First-principles data

1. amorphous In-Ga-Zn-O (In:Ga:Zn = 1:1:4), O atom (bonded to 2 In and 2 Zn; 3.32 Å from the defect) at interstitial H (charge -1; as H on metal; nearest metals Zn at 1.7 Å, Zn at 1.8 Å, Zn at 2.2 Å, Zn at 2.7 Å and Zn at 2.9 Å): r2SCAN (remark: not checked against measurements; a learned potential made the glass; usually not the lowest form at this charge; without the cell's charged background, about 0.2 eV higher per unit of positive charge; with the core hole its sign may differ) initial-state O 1s binding-energy shift (relative to its element's mean in the defect-free film) 0.55 eV, initial-state O 1s binding-energy shift (relative to the same atom without the defect) 0.10 eV
2. amorphous In-Ga oxide (In:Ga = 3:1), In atom (bonded to 5 O; 3.50 Å from the defect) at interstitial H (charge -1; as H on metal; nearest metals In at 1.7 Å, Ga at 2.3 Å, In at 3.0 Å, Ga at 3.2 Å and Ga at 3.2 Å): r2SCAN (remark: such values missed their lab check, which had only other elements; a learned potential made the glass; the structure isn't a minimum in HSE06; usually not the lowest form at this charge; includes a lasting rearrangement of the glass) quadrupole coupling C_Q of ¹¹⁵In -174 MHz, field-gradient asymmetry η 0.58
3. the gas-phase reaction RuH2(PF3)4 → RuH(PF3)4 + H: r²SCAN+rVV10//PBE0-D3(BJ) (remark: not checked against measurements) reaction enthalpy at 298 K 309.2 kJ/mol
4. isolated Sr⁰–Pb⁰ atom pair, lowest electronic state found: scalar-relativistic r²SCAN highest occupied orbital energy (0.35 Å apart) -3.98 eV, highest occupied orbital energy (0.4 Å apart) -2.33 eV, highest occupied orbital energy (0.45 Å apart) -3.19 eV, highest occupied orbital energy (0.5 Å apart) -3.40 eV, highest occupied orbital energy (0.6 Å apart) -3.56 eV, highest occupied orbital energy (0.7 Å apart) -4.08 eV